Simulation summary

DFT (LDA) predicts that the (100) surface plane of Ba4PBiO (I4mm) (12.8 Å film) (remark: doubtful: it includes the strain energy of another functional's geometry) has a surface energy σ of 0.7 J m⁻².
DFT-r2SCAN gives Na2PbMnBr6 (R3) a largest atomic spin magnetic moment of 4.611 μB.
HSE06+D3 predicts that YInSe2S (Cm) has a density of 4.714 g/cm3, an average distance from each atom to its closest neighbor of 2.607 Å, a unit-cell edge length a of 20.41 Å, a lattice constant b of 4.090 Å, a unit cell dimension c of 7.083 Å and an angle β between the conventional lattice vectors a and c of 110.2 deg.
DFT-r2SCAN predicts that CdHg3Se4 (I-42m) has a calculated energy gap between occupied and unoccupied states of 0.000 eV.
DFT-HSE06 predicts that thortveitite-type In2Ge2O7 (C2/m) has a calculated max. energy gap near EF of 3.886 eV and a calculated energy gap between occupied and unoccupied states of 3.886 eV. As measured, In2Ge2O7 (C2/m) has a band gap of 4.43 eV.
DFT-r2SCAN predicts that Ir on the Ge site (10-fold site) in Nb5Ge3 (Fmmm) (1 in 12) has a unit-cell edge length a of 9.469 Å, a lattice constant b of 9.480 Å, a unit cell dimension c of 12.00 Å, an average of the 10 shortest interatomic distances from the doping site of 2.802 Å and a change in cell volume per atom of 0.209 %.
DFT-HSE06 predicts that the (100) surface of Hg2Zn3S5 (Imm2) (7.8 Å film) has a calculated Eg^dir of 2.530 eV.
DFT (LDA) gives the (010) surface plane of HfSn2SiO8 (Immm) (9.8 Å film) (remark: doubtful: it includes the strain energy of another functional's geometry) a surface energy σ of 1.2 J m⁻².